Simulation summary

1. Cs2WOBr2Cl3 [Fmm2, no. 42]: SCAN+rVV10 (remark: doubtful: it includes the strain energy of another functional's geometry) enthalpy of mixing ΔH_mix from the I4mm end members Cs2WOBr5 and Cs2WOCl5 0.415 meV atom⁻¹